Within DFT-r2SCAN, an O atom (bonded to 4 Zn; 2.86 Å from the defect) at an O vacancy holding one H (charge +1; as H on metal; the missing O was bonded to 2 Ga and 2 Zn; nearest metals Ga at 1.8 Å, Ga at 2.3 Å, Zn at 2.3 Å, Zn at 2.5 Å and Zn at 3.2 Å) in amorphous mixed oxide of indium, gallium and zinc in the atomic proportions 1:3:6 (remark: not checked against measurements; a learned potential made the glass; without the cell's charged background, about 0.2 eV higher per unit of positive charge; with the core hole its sign may differ) is found to have an initial-state O 1s binding energy relative to the average for oxygen in the defect-free film of -0.57 eV and an initial-state oxygen 1s core-electron binding energy minus that of the same atom without the defect of 0.01 eV.
The reaction MoCl5 → MoCl4* + Cl* at a full inhibitor layer of CF3C2H4SH (bound by CF3C2H4SH + OH* → C3H4SF3* + H2O; 2.7 per nm²), less one molecule per cell, on amorphous Al2O3 with 7.2 OH per nm² (1.11 nm² cell, gas at 10 Pa) was studied in transition-state theory on r2SCAN+rVV10 (remark: not checked against measurements; from a constrained structure, not a true saddle; one patch of a glass that a learned potential made; the slab has a lower form; with estimated vibrations), where its log10(A / s⁻¹) for the reaction from the adsorbed state at 400 °C equals 13.2 and its log10 of the rate constant from the adsorbed state in s⁻¹ at 400 °C equals 2.7.
the gas-phase reaction WF2Cl4 → WFCl4 + F was studied in PBE0-D3(BJ), where its bond dissociation energy at 298 K (as an enthalpy) equals 373.4 kJ mol⁻¹ and its molar reaction entropy Δ_rS_m at 298 K and 1 bar equals 159 J/(mol K).
A C–H defect pair (C_O–Hᵢ) in beta-gallia (C2/m) (defect charge -1, O site with coordination number 3, local symmetry Cs) was studied in PBEsol at r2SCAN's lattice, where its d(C–H) at the defect equals 1.096 Å.
Within DFT-r2SCAN, a free-standing (100) slab, 1.85 nm thick, of metallic silver (Fm-3m) (number of atomic layers N = 9) (remark: this method missed its lab check on elements' work functions) is found to have a work function of 4.20 eV.
An N atom (in C3H9HfNO; bonded to 2 C and Hf) of the adsorbed product of the step (O)2Hf(NEtMe)2* + H2O → (O)2Hf(NEtMe)(OH)* + HNEtMe (earlier: Hf(NEtMe)4 binds at O-H and loses NEtMe as HNEtMe, then the grafted group loses NEtMe as HNEtMe to another O-H) on amorphous SiO₂ with 4.1 OH groups/nm² (coverage = 0.69/nm2) was studied in r2SCAN ΔSCF on r2SCAN+rVV10 geometries (remark: not checked against measurements; one small patch, and a learned potential made the glass; the surface is metastable, as it has a lower form; the product may have lower forms), where its EB(N 1s) − EB(N 1s of N bonded to 2 C and one Hf in gaseous TEMAH) equals 0.62 eV, its N 1s BE shift due to initial-state effects, relative to N coordinated by 2 C and Hf in gas-phase TEMAH equals 1.04 eV and its ΔBE_final-state(N 1s) relative to N bonded to 2 C and Hf in TEMAHf(g) equals -0.42 eV.
Within DFT-r2SCAN, F-doped ZnO (P63mc, 1.39% of O sites substituted, 5.9×10²⁰ cm⁻³) (periodically repeated neutral dopants, lattice constants fixed at the undoped r2SCAN values, no SOC) (remark: not checked against measurements) is found to have a ΔEV on doping (host-core aligned) of -0.016 eV, an unfolded weight at the valence band edge Ev of 97 %, a F contribution to the valence band maximum of 0.0 %, a ΔE_CBM (doped minus undoped, host cores aligned) of -0.044 eV, a remaining spectral weight at the bottom of the conduction band of 99 % and a F contribution to the conduction band minimum of 0.3 %.
Within HSE06 on r2SCAN+rVV10 geometries, (Al, Ta) co-doped rutile TiO₂ with 1 Al and 1 Ta on Ti sites in 8 formula units ((110) epilayer, +2% biaxial strain, most stable atomic arrangement identified, sp. gr. P1) (remark: not checked against measurements; for one orientation of the dopants) is found to have a theoretical band gap of 3.54 eV.
The reaction O-H* + RuCpEt(CO)2 → O-RuEt(CO)2* + CpH (RuCpEt(CO)2 = dicarbonyl(cyclopentadienyl)(ethyl)ruthenium) on TiN(111) + 1 ML O (next-layer N sites) + 1/3 ML H (on O) (cell footprint 0.93 nm²) was studied in r2SCAN+rVV10 (remark: not checked against measurements), where its energy of the separated products relative to the separated reactants equals -0.05 eV.
Within scalar-relativistic CCSD(T), the Si–Cu pair (neutral atoms, isolated) (lowest state identified, atoms colliding head-on, vs. initial relative kinetic energy) (remark: not checked against measurements) is found to have a minimum internuclear distance at a collision energy of 1000 eV of 0.4614 Å and a minimum internuclear distance at a collision energy of 3000 eV of 0.3077 Å.
the reaction Ru(Me-amd)2* + O* → Ru(CH3NC(CH3)NCH2)(Me-amd)* + OH* on Ru(10-11) (Me-amd: N,N'-dimethylacetamidinate) was studied in r2SCAN+rVV10//rev-vdW-DF2 (remark: this method puts whole depositions too far uphill), where its reaction energy with each species adsorbed separately equals 0.16 eV.
Within PBEsol on r2SCAN geometries, vacancy-mediated Cu diffusion in nickel monoaluminide (Pm-3m) (replacing aluminum, with an aluminum-site vacancy as its partner) (remark: not checked against measurements) is found to have an Eb(solute–vacancy), with Eb > 0 for attraction of 0.09 eV.
an isolated pair of neutral He and Re atoms (lowest electronic state found, head-on collision, by centre-of-mass energy) was studied in scalar-relativistic CCSD(T) (remark: not checked against measurements; lacks spin-orbit coupling, which matters here), where its minimum internuclear distance at a collision energy of 1 eV equals 1.992 Å, its minimum internuclear distance at a collision energy of 3 eV equals 1.547 Å, its minimum internuclear distance at a collision energy of 10 eV equals 1.167 Å, its minimum internuclear distance at a collision energy of 30 eV equals 0.917 Å and its minimum internuclear distance at a collision energy of 100 eV equals 0.666 Å.
Within PBEsol + Kubo-Greenwood, randomly placed Al atoms on Pt sites in PtAl (P213) (6.2 per 100 lattice sites, or 12% of the Pt sites, atoms at rest, averaged over directions) (remark: not checked against measurements; the host has few or slow carriers, so it may be off severalfold) is found to have a residual resistivity ρ0 of 124 micro-ohm cm and a concentration-normalised residual resistivity of the defects of 20 μΩ cm per % of sites.
Within DFT-r2SCAN, substitutional Si on the Zr site in the TiN(111)/orthorhombic Hf₀.₅Zr₀.₅O₂/TiN(111) stack with 5.6 extra O atoms per nm² (in orthorhombic Hf₀.₅Zr₀.₅O₂, 3.2 Å from the outermost electrode plane at interface 2, site coordinated by 6 O, areal density 6.3×10¹³ cm⁻²) (remark: one site in one model) is found to have a defect-to-electrode electron transfer (Bader charge analysis) of 0.02, a d(Si–O), shortest bond of the Si atom of 1.62 Å and a Bader partial charge of Si of 3.31 e.
gaseous AsN (name: arsenic mononitride) was studied in ωB97M-V//ωB97X-D3(BJ), where its spin multiplicity of the ground state equals 1.
Within DFT-r2SCAN, a Zn atom (bonded to 5 O; to 4 O without the defect; 2.60 Å from the defect) at an O vacancy holding one H (charge +1; as H on metal; the missing O was bonded to 1 In, 1 Ga and 2 Zn; nearest metals Ga at 1.9 Å, In at 2.3 Å, Zn at 2.6 Å, Zn at 3.1 Å and In at 3.6 Å) in amorphous InGaZnO₄ (a-InGaZnO₄) (remark: such values missed their lab check; a learned potential made the glass; includes a lasting rearrangement of the glass; the sign means little, as η is near 1) is found to have a zinc-67 quadrupolar coupling C_Q of -30.0 MHz and a ηQ of 0.98.
MgPt5P (P4/mmm) (r2SCAN structure) was studied in PBEsol + Boltzmann transport with a constant mean free path (remark: the same calculation in r2SCAN missed its lab check), where its apparent carrier conc. n_Hall at 295 K (from magnitude of avg. RH) equals 1.45 ×10²² cm⁻³ and its ratio of Hall mobility to mean free path (in nm) at 295 K equals 2.87 cm2/V·s.
the transition state of the gas-phase reaction Hf(CH3O)3Cp + Si(NH2)4 → Hf(CH3O)3(NH2) + Si(NH2)3(cyclo[CHCHCHCHCH]) (singlet path, step 2 of 2; second reactant: a molecular model of an amino group; surface modeled: silicon nitride) was studied in ωB97X-D3(BJ) (remark: another of the model's groups binds in the highest saddle, which may lie too low), where its interatomic distance R(Hf-C) for the bond cleaved during the reaction equals 3.09 Å, its MBO of the Hf–C bond that breaks in the reaction equals 0.22, its interatomic distance R(Si-N) for the bond cleaved during the reaction equals 2.94 Å, its MBO of the Si–N bond that breaks in the reaction equals 0.09, its d(Hf–N) for the bond formed by the reaction equals 2.14 Å and its Mayer bond order of the new Hf–N bond made by the reaction equals 0.88.
A Si–vacancy defect pair (Si_Y–V_O) in C-type yttrium(III) oxide (most stable geometry for each charge state) was studied in DFT-HSE06 (remark: not checked against measurements), where its formation energy relative to the unstrained crystal at -1.5% hydrostatic volume strain, charge +3, Fermi energy at the valence band edge equals -128 meV, its formation energy relative to the unstrained crystal at +1.5% hydrostatic volume strain, charge +3, Fermi energy at the valence band edge equals 101 meV, its ΔEf at -2% biaxial strain in the (001) plane, lowest-energy defect orientation, q = +3, EF = E_VBM equals -156 meV, its ΔEf at +2% biaxial strain in the (001) plane, lowest-energy defect orientation, q = +3, EF = E_VBM equals 219 meV, its strain-induced shift in formation energy for the lowest-energy defect orientation, uniaxial stress along [110], -1% strain, q = +3, EF = E_VBM equals -89 meV and its strain-induced shift in formation energy for the lowest-energy defect orientation, uniaxial stress along [110], +1% strain, q = +3, EF = E_VBM equals -11 meV.
A Re substitutional on Si in α-trisilicon tetranitride (P31c) (Wyckoff 6c, CN = 4 (N), d_avg = 1.74 Å) was studied in DD-RSH-CAM, where its dNN(Re–N) at q = -4 equals 2.10 Å, its Re dopant offset from the lattice site at q = -4 equals 0.58 Å, its dNN(Re–N) at q = -5 equals 2.05 Å and its Re dopant offset from the lattice site at q = -5 equals 0.68 Å.
Within HSE06 on r2SCAN geometries, the Si vacancy at the C core of the Frank partial of vacancy type in carborundum (P6₃mc) (4H, 1/4[0001] Burgers vector, ⟨11-20⟩ line, (0001) fault, lowest core configuration found, one defect per 12.3 Å of dislocation line) (remark: the same calculation in r2SCAN missed its lab check in Si; a neighbour fills the vacancy at the core or in the bulk) is found to have an Eb to the dislocation (Eb > 0 attractive), EF at midgap, q_core = 0, q_bulk = +1 of 3.29 eV, an Eb to the dislocation (q = +2, Eb > 0 attractive) of 2.80 eV, an Eb to the dislocation (q = +1, Eb > 0 attractive) of 2.95 eV and an Eb to the dislocation (q = -1, Eb > 0 attractive) of 3.96 eV.
Within a collision-limit estimate on CCSD(T)//PBE0-D3(BJ), the gas-phase reaction Nb(iBu)Cl4 → NbCl4 + iBu (remark: not checked against measurements) is found to have a log10 of an upper bound on the high-pressure rate constant in s⁻¹ at 200 °C of 2.0, a log10 of an upper bound on the high-pressure rate constant in s⁻¹ at 300 °C of 5.2 and a log10 of an upper bound on the high-pressure rate constant in s⁻¹ at 400 °C of 7.5.
the formation of IrH₂(acac) from Ir(acac) and H₂ via gas-phase oxidative addition (acac: acetylacetonate) was studied in CCSD(T)//ωB97X-D3(BJ) (remark: the same calculation in ωB97M-V missed its lab check on transition metals' reaction enthalpies), where its heat of reaction ΔH at 298 K equals -195.9 kJ mol⁻¹.
gaseous SnCl3(NHtBu) (name: (tert-butylamido)trichlorotin) was studied in ωB97M-V//ωB97X-D3(BJ), where its Cl 3p AO contribution to the excess-electron MO (optimized anion) equals 41 %, its Sn 5s AO contribution to the excess-electron MO (optimized anion) equals 32 %, its Sn 5p AO contribution to the excess-electron MO (optimized anion) equals 18 % and its root-mean-square radius of the excess electron's orbital at the optimized anion geometry equals 2.3 Å.
the reaction SnBr₂I(g) + e⁻ → SnBrI⁺(g) + Br⁻(g) + e⁻ was studied in ωB97M-V//ωB97X-D3(BJ) (remark: not checked against measurements), where its thermochemical threshold Eth(0 K) equals 7.28 eV.
Zr3O (R-3c) (r2SCAN structure) was studied in r2SCAN with spin–orbit coupling + Boltzmann transport with a constant mean free path (remark: the same calculation in r2SCAN missed its lab check; so anisotropic that a polycrystal's value can lie far from the mean), where its apparent carrier conc. n_Hall at 295 K (from magnitude of avg. RH) equals 1.23 ×10²² cm⁻³ and its ratio of Hall mobility to mean free path (in nm) at 295 K equals 1.48 cm2/V·s.
the gas-phase reaction Zr(allyl)(NMe2)3 → Zr(NMe2)3 + allyl was studied in PBE0-D3(BJ), where its smallest Zr-C interatomic distance to the leaving ligand in the reactant equals 2.448 Å, its r_max(Zr–C), leaving ligand, reactant equals 2.528 Å, its total Wiberg-Mayer bond index to the leaving ligand equals 0.96, its sum of Bader atomic charges over the leaving ligand in the reactant equals -0.56 e and its vertical electronic dissociation energy (unrelaxed fragments) equals 334 kJ mol⁻¹.
Within r2SCAN+rVV10, a lone potassium (K) atom on free-standing monolayer hexagonal BN with a single B vacancy whose 3 surrounding atoms are O-substituted (adsorbed state, 71-atom supercell of the sheet) is found to have a HOMO level, with the atom-side vacuum level as zero of -2.41 eV and a lowest unoccupied eigenvalue aligned to the electrostatic vacuum potential on the atom's side of -1.77 eV.
an epitaxial W film lattice-matched in plane to the bare ZrN(100) substrate was studied in r2SCAN+rVV10, where its biaxial misfit strain relative to the film's own bcc (100) plane (tensile positive) equals 2.4 %.
Within r2SCAN+rVV10, single Ti atom on S-deficient freestanding monolayer 1H-WS₂, two neighbouring S atoms removed from the top surface (relaxed adsorption configuration, approached from below) is found to have a Bader charge of Ti of 1.30 e, a Hirshfeld magnetic moment of Ti of 1.81 μ_B, a total magnetization of 2 μ_B, a d_min(Ti–S) of 2.38 Å and a d_min(Ti–W) of 3.04 Å.
Ga_Cu at the ESF on the (111) plane in copper (Fm-3m) was studied in DFT-r2SCAN (remark: not checked against measurements), where its E_seg at the site nearest the fault plane, negative for binding equals -0.051 eV and its ΔE_seg (most favorable site near the fault, negative = segregation favored) equals -0.055 eV.